{"compound": "BiBaSbO6", "space_group": "P-31c", "method": "HSE06", "calculated band gap [eV]": 3.36}
{"compound": "LaNi4Pt", "space_group": "Cmmm", "method": "r2SCAN", "calculated band gap [eV]": 0.00}
{"compound": "Sn3CuAg4Se8", "space_group": "C2/m", "method": "HSE06", "calculated band gap [eV]": 0.00}
{"compound": "KAsBr4", "space_group": "C2/c", "method": "r²SCAN+rVV10", "calculated band gap [eV]": 3.01}
{"compound": "Al3RbCs2F12", "space_group": "R-3m", "method": "HSE06", "calculated band gap [eV]": 9.29}
{"compound": "NiO2Cl", "space_group": "P-1", "method": "HSE06", "calculated band gap [eV]": 1.13}
{"compound": "scheelite-type RuKO4", "method": "HSE06", "calculated band gap [eV]": 1.59}
{"compound": "quadruple perovskite Al4Mn3YO12", "method": "HSE06", "calculated band gap [eV]": 4.41}
{"compound": "MnBa2Te3", "space_group": "Pnma", "method": "HSE06", "calculated band gap [eV]": 2.03}
{"compound": "Ag3In2As3O12", "space_group": "C2/c", "method": "HSE06", "calculated band gap [eV]": 1.89}
{"compound": "KSi", "space_group": "I41/acd", "method": "r2SCAN", "calculated band gap [eV]": 1.53}
{"compound": "CoMn2Fe3P6O24", "space_group": "P1", "method": "r²SCAN+U", "calculated band gap [eV]": 0.94}
{"compound": "U3CeO8", "space_group": "Cmmm", "method": "HSE06", "calculated band gap [eV]": 1.13}
{"compound": "CuCs2BrCl3", "space_group": "I4mm", "method": "r²SCAN+U+rVV10", "calculated band gap [eV]": 0.62}
{"compound": "AuSe6Cl2", "space_group": "P-1", "method": "HSE06", "calculated band gap [eV]": 1.04}
{"compound": "CdZnIn4O8", "space_group": "R3m", "method": "HSE06", "calculated band gap [eV]": 2.06}